HSE06 hybrid DFT run on monoclinic Ga₂NbO₅ (Cc) finished: heat of formation = -2.21 eV/atom
r2SCAN meta-GGA run on RhAs3 (Im-3) finished: volumetric mass density = 7.09 g/cc, energy relative to competing phases = -68 meV/atom, cohesive energy per atom = 4.01 eV/atom, electronic DOS g(EF) = 0.01 per eV per atom [lab value: density 7.21 g/cm³ (skutterudite, 298 K, X-ray density)]
r2SCAN meta-GGA run on triclinic Zn₃WO₅ (P1) finished: computed band-gap energy = 0.12 eV
r2SCAN meta-GGA run on AgAlTe2 (I-42d) finished: heat of formation = -0.44 eV/atom